{"compound": "La2SbS", "space_group": "R-3m, no. 166", "system": "121Sb Mössbauer effect", "method": "r2SCAN+rVV10", "antimony isomer shift referenced to InSb [mm/s]": 1.15, "signed quadrupole coupling constant (QCC) of Sb [mm/s]": -0.79, "principal EFG component V_zz at the Sb site [×10²¹ V/m²]": 1.80, "antimony electric field gradient (EFG) asymmetry parameter": 0.00}
{"compound": "Ta6Nb5Sb", "space_group": "Immm, no. 71", "system": "121Sb Mössbauer effect", "method": "r2SCAN", "antimony isomer shift referenced to InSb [mm/s]": 2.83, "signed quadrupole coupling constant (QCC) of Sb [mm/s]": -0.54, "principal EFG component V_zz at the Sb site [×10²¹ V/m²]": 1.24, "antimony electric field gradient (EFG) asymmetry parameter": 0.26}
{"compound": "Mn2Am3Sb3O14", "space_group": "R-3m", "system": "121Sb Mössbauer spectrum", "method": "r2SCAN", "antimony isomer shift referenced to InSb [mm/s]": 7.82, "signed quadrupole coupling constant (QCC) of Sb [mm/s]": 6.13, "principal EFG component V_zz at the Sb site [×10²¹ V/m²]": -14.0, "antimony electric field gradient (EFG) asymmetry parameter": 0.13}
{"compound": "CoAuSb2", "space_group": "P-3m1, no. 164", "system": "121Sb Mössbauer effect", "method": "r2SCAN", "antimony isomer shift referenced to InSb [mm/s]": -0.35, "signed quadrupole coupling constant (QCC) of Sb [mm/s]": -4.29, "principal EFG component V_zz at the Sb site [×10²¹ V/m²]": 9.78, "antimony electric field gradient (EFG) asymmetry parameter": 0.00}
{"compound": "Pd8Sn2Sb", "space_group": "Immm, no. 71", "system": "121Sb Mössbauer effect", "method": "r2SCAN", "antimony isomer shift referenced to InSb [mm/s]": 1.56, "signed quadrupole coupling constant (QCC) of Sb [mm/s]": -2.17, "principal EFG component V_zz at the Sb site [×10²¹ V/m²]": 4.95, "antimony electric field gradient (EFG) asymmetry parameter": 0.77}
{"compound": "AgSbS2", "space_group": "P21/m", "system": "121Sb Mössbauer spectrum", "method": "r2SCAN+rVV10", "antimony isomer shift referenced to InSb [mm/s]": -5.40, "signed quadrupole coupling constant (QCC) of Sb [mm/s]": 9.49, "principal EFG component V_zz at the Sb site [×10²¹ V/m²]": -21.6, "antimony electric field gradient (EFG) asymmetry parameter": 0.15}
{"compound": "PdPt14Sb", "space_group": "Cmmm, no. 65", "system": "121Sb Mössbauer effect", "method": "r2SCAN", "antimony isomer shift referenced to InSb [mm/s]": 1.11, "signed quadrupole coupling constant (QCC) of Sb [mm/s]": -2.95, "principal EFG component V_zz at the Sb site [×10²¹ V/m²]": 6.72, "antimony electric field gradient (EFG) asymmetry parameter": 0.51}
{"compound": "Ti2SbN", "space_group": "P6_3/mmc, no. 194", "system": "121Sb Mössbauer effect", "method": "r2SCAN", "antimony isomer shift referenced to InSb [mm/s]": 0.23, "signed quadrupole coupling constant (QCC) of Sb [mm/s]": 9.55, "principal EFG component V_zz at the Sb site [×10²¹ V/m²]": -21.8, "antimony electric field gradient (EFG) asymmetry parameter": 0.00}